Calculated properties

Formula, Space group, System, Functional, Result
La5NS4(11-20) surface, R-3m, 7.9 Å thick film, r2SCAN+SOC, calculated E_gap 0.00 eV
CsRb4Br5, I4/mmm, "(110) surface, 13.9 Å film", r²SCAN, ionization energy 5.97 eV
Si2GeSn, Pmm2, "neutral Sn vacancy, under +1.5% of biaxial strain in the (001) plane ({001} on the underlying tetragonal axes), 32-atom cell", GGA-PBEsol, average nearest-neighbor outward relaxation at the defect site -0.422 Å; maximum host-atom displacement 0.585 Å
Pd4Ag5, I4/mmm, "(001) surface, 7.9 Å film", GGA-PBEsol, surface formation energy 1.49 J/m²
Sc2O, -, "(101) film, about 12 Å thick, with Ga for the outermost Sc", HISS+SOC, WF 3.55 eV
Mg3WN3(001) surface, Cmcm, 11.1 Å thick film, r2SCAN+D3(BJ)-ATM+SOC, calculated E_gap 0.00 eV
Y5NiAu4(101) surface, P4/mmm, 13.8 Å thick film, r²SCAN, ⟨dNN⟩ 2.882 Å; geometric slab thickness excluding atomic radii 13.26 Å; minimum atomic pair distance r_min 2.524 Å
In2AlGa2As4Sb, Cm, -, GGA-PBEsol, formation energy referenced to the Imm2 phases of In2Ga3As4Sb and In2Al3As4Sb -1.824 meV atom⁻¹